Calculated properties

r2SCAN predicts that A15 Mo3Ga (Pm-3n) (r2SCAN structure) has a ρ₀ × λ, isotropic constant electron mean free path of 13.3 ×10⁻¹⁶ Ω m².

r2SCAN predicts that Rh7Sc4Ge6 (Im-3m) (structure optimized with r2SCAN) has a ρ₀ × λ, isotropic constant electron mean free path of 21.1 ×10⁻¹⁶ Ω m².